Computed values

Al2SbBi [I-42d, no. 122] by TASK → computed minimum vertical band gap 1.852 eV
CdBe4S2Se3 [Imm2, no. 44], -1.5% uniaxial deformation along [010] by SCAN+rVV10 → computed minimum vertical band gap 2.499 eV